Q: What does PET-OMat-S (machine-learned potential) give for SrPdAgSi2 in I-4m2?
A: The ΔEf is -0.50 eV/atom.

Task: estimate the HSE result for the (100) tetragonal Al4Si surface in I4/m, tetragonal (12.5 Å thick film) (remark: doubtful: it includes the strain energy of another functional's geometry).
Answer: surface formation energy 1.01 J m⁻²